| Crystal | Space group | Case | Functional | Remark | Result |
|---|---|---|---|---|---|
| MoN2 | P-6m2 | W-on-Mo substitution, site fraction 1/12 | HSE06 | - | calculated largest gap near E_F 1.284 eV; calculated HOMO-LUMO gap 1.284 eV |
| ordered Cd0.2Hg0.8Se0.4Te0.6 | I-4m2 | (100) face, 4.5 Å thin film | HSEsol | - | calculated VBM–CBM gap 1.77 eV |
| NbCo4Cu | F-43m | neutral Cu monovacancy, 24 atoms per supercell, pure elements as reference | GGA-PBEsol | - | defect formation enthalpy ΔH_f 2.12 eV |
| ordered W0.8Mo0.2S1.2Te0.8 | Cm | ultrathin sheet, 2L | LDA | - | reciprocal of the direction-averaged inverse hole effective mass 1.941 m₀ |
| Ge2SnF8 | C2/m | - | r2SCAN+rVV10+SOC | - | calculated VBM–CBM gap 3.84 eV |
| MnPd3 | P6_3/mmc | neutral interstitial He atom, supercell size: 24 atoms | r²SCAN | - | density of states N(E) averaged over approximately E_F ± 0.4 eV 0.702 states/eV per atom; spin polarization P close to the Fermi level -21.23 %; total spin moment per cell 29.72 μ_B; largest single-site spin moment (m_max) 4.269 μ_B |
| CaScAsO | Pmma | neutral As-on-Ca antisite, 32-atom cell, from the pure elements | PET-OMAD-S (machine-learned potential) | - | defect formation enthalpy ΔH_f 4.77 eV |
| Hf3C2 | R-3m | (11-20) surface, 6.5 Å film | GGA-PBEsol | - | calculated VBM–CBM gap 0.00 eV |
| La2RhAu3Zn4 | P-4m2 | neutral Zn monovacancy (site 1 of 3), supercell size: 30 atoms | r²SCAN | - | density of states N(E) averaged over approximately E_F ± 0.4 eV 0.582 states/eV per atom |
| ordered Mg0.125Cd0.125Hg0.5Zn0.25Te | Cm | - | r²SCAN | - | density ρ 6.470 g cm⁻³; mean nearest-neighbor separation 2.767 Å; unit cell dimension a 31.02 Å; unit-cell edge length b 4.553 Å; c-axis length 7.854 Å; ∠(a, c) of the conventional cell 104.7 deg |
| Ba5SnS6 | C2/m | neutral interstitial Ar atom, 36 atoms per supercell, pure elements as reference | PET-OMat-S (machine-learned potential) | - | defect formation enthalpy ΔH_f 2.21 eV |
| Y3GaO | Pm-3m | neutral Ga-on-Y antisite, 40-atom cell, from the pure elements | HSE06 | doubtful: it includes the strain energy of another functional's geometry | defect formation enthalpy ΔH_f 1.16 eV |
| BaPb2 | Pnma | - | r²SCAN | - | volume per atom 38.7 Å^3/atom |
| ordered Ga0.4Al0.6 | R-3m | Sn-on-Al substitution (next to 6 Al and 6 Ga), site fraction 1/21 | HSE06 | - | substitutional energy 0.61 eV |
| UWB4 | Cmmm | - | r²SCAN | doubtful | volume per atom 10.6 Å^3/atom |
| InSn | I4_1/amd | - | rVV10 | - | average v_F 11.70 10⁵ m/s |
| U2O2Te | I4/mmm | - | GGA-PBEsol | doubtful | calculated VBM–CBM gap 0.00 eV |
| ilmenite-type ZnGeO3 | R-3 | - | LDA | - | calculated largest gap near E_F 2.433 eV; calculated HOMO-LUMO gap 2.433 eV |
| hexagonal LiCdBO3 | - | neutral Cd monovacancy, 36 atoms per supercell, pure elements as reference | r2SCAN+rVV10 | doubtful: it includes the strain energy of another functional's geometry | defect formation enthalpy ΔH_f 5.43 eV |
| Co2Cu2Al | I4/mmm | (001) face, 14.2 Å thin film | LDA | - | vacuum work function 4.59 eV |
| NbFe4B2 | - | (100) film, about 8 Å thick (on the ordered crystal's own axes), with Os for the outermost Fe | HSE06 | - | calculated VBM–CBM gap 0.00 eV |
| NaHg | Cmcm | (001) surface, 7.7 Å film | LDA | - | density of states N(E) averaged over approximately E_F ± 0.2 eV 0.351 states/eV per atom |
| Sr3PdSn3Bi2 | P-62m | (10-10) face, 21.2 Å thin film | r2SCAN+SOC | doubtful: it includes the strain energy of another functional's geometry | specific surface energy 0.36 J/m^2 |
| HfTiNb2Co2Si4 | Cm | - | BEEF-vdW | - | formation energy per atom -0.73 eV atom⁻¹ |
| TiBiSe2 | P-6m2 | neutral Ti-on-Bi antisite, 36-atom cell | HSE06 | doubtful | total spin moment per cell 10.88 μ_B |
| ZnSn2 | Fm-3m | neutral Sn monovacancy, supercell size: 24 atoms | vdW-DF-cx | doubtful | density of states N(E) averaged over approximately E_F ± 0.4 eV 0.428 states/eV per atom |
| MnFe7 | Cmmm | (100) face, 4.2 Å thin film | HSE12s | doubtful: it includes the strain energy of another functional's geometry | specific surface energy 0.95 J/m^2 |
| BaPtBi3 | P1 | - | vdW-DF3-opt1 | - | density of states N(E) averaged over approximately E_F ± 0.4 eV 0.502 states/eV per atom |
| ScPt12Sn3 | P4/mmm | neutral interstitial H atom, 32 atoms per supercell, pure elements as reference | r2SCAN+D3(BJ) | doubtful: it includes the strain energy of another functional's geometry | defect formation enthalpy ΔH_f 0.37 eV |
| Mn3FeBC3 | Pm | - | MACE-MPA-0 (machine-learned potential) | - | formation energy per atom 0.04 eV atom⁻¹ |
| Nb3Ir4Zn | P4/mmm | (110) surface, 10.1 Å film | SOGGA | - | density of states N(E) averaged over approximately E_F ± 0.2 eV 0.928 states/eV per atom |
| Ba6PN2 | P-1 | neutral Ba monovacancy (next to 2 N and 1 P), supercell size: 36 atoms | r²SCAN | - | density of states N(E) averaged over approximately E_F ± 0.4 eV 0.420 states/eV per atom |